Computed values

When the reaction Mn* + 2 Cl* + 2 NMe3(g) → Mn vacancy + MnCl2(NMe3)2(g) at a top Mn atom (originally bonded to 5 Cl) on MnCl2(10-14) (1.58 nm² cell) is calculated with HSE06-D3(BJ)//r²SCAN+rVV10 (remark: not checked against measurements), the total reaction energy per atom removed is 0.76 eV.

When hydrogen interstitial (H_i) in amorphous In-Sn oxide with In:Sn = 5:1 (Fermi level at the conduction band minimum, against ½H2) is calculated with DD-PBE0 (remark: a learned potential made the glass; not checked against measurements), the SD over samples of the formation energy at the ground-state site, q = +1 is 0.08 eV and the s.d. across samples of the lowest-energy-site defect formation energy (charge state -1, hydride-only data for charge state -1) is 0.30 eV.

When a single Sb adatom at a close-packed step of Rh(100) is calculated with RPBE (remark: not checked against measurements), the adsorption energy at the base of the step, with respect to an isolated atom (negative means binding) is -4.795 eV.

When W_5/NiAl(110) (clean surface) (lowest flat-lying form) is calculated with r²SCAN+rVV10, the smallest W-W separation within the cluster is 2.36 Å, the d_min to surface Ni is 2.45 Å, the cluster net charge from Bader analysis is -0.87 e, the net Hirshfeld spin moment of the cluster is 0.5 μ_B and the metal–support adhesion energy of the whole cluster, with the free cluster held in its adsorbed shape (positive if bound) is 14.16 eV.